HgO$_{14}$Pb$_{3}$Ru$_{4}$ (Pmna) by r2SCAN meta-GGA => ΔE$_{f}$ -1.14 eV atom⁻¹
Ir$_{2}$La$_{5}$O$_{12}$ (C2/m) by r2SCAN meta-GGA => ΔE$_{f}$ -2.81 eV atom⁻¹
Bi$_{3}$Mn$_{2}$S$_{7}$SbSe (Cm) by r²SCAN+rVV10 => ΔE$_{f}$ -0.60 eV atom⁻¹
B$_{6}$O$_{18}$Sr$_{7}$Zr (R$\bar{3}$) by r2SCAN meta-GGA => ΔE$_{f}$ -3.12 eV atom⁻¹
BiTh$_{2}$ (I4/mmm) by r²SCAN+rVV10 => ΔE$_{f}$ -0.51 eV atom⁻¹
PbPt$_{3}$Sn$_{5}$ (Imm2) by GGA-PBEsol => ΔE$_{f}$ -0.41 eV atom⁻¹
SSn$_{14}$Te$_{13}$ (R$\bar{3}$) by HSEsol => ΔE$_{f}$ -0.27 eV atom⁻¹
indium sesquioxide (P$\bar{3}$) by r²SCAN+rVV10 => ΔE$_{f}$ -1.73 eV atom⁻¹; vs measured: In2O3 (Ia-3): formation enthalpy = -1.9294 eV/atom (298 K)
B$_{2}$CsIr$_{2}$ (Pmna) by r²SCAN+rVV10 => ΔE$_{f}$ 0.03 eV atom⁻¹
RhTe$_{10}$Ti$_{4}$ (C2/m) by r²SCAN+rVV10 => ΔE$_{f}$ -0.74 eV atom⁻¹
B$_{14}$Bi$_{7}$Fe$_{6}$LaO$_{42}$ (R$\bar{3}$) by HSE06 hybrid DFT => ΔE$_{f}$ -2.06 eV atom⁻¹
Hg$_{3}$Se$_{16}$W$_{8}$ (P$\bar{3}$m1) by r²SCAN+rVV10 => ΔE$_{f}$ -0.51 eV atom⁻¹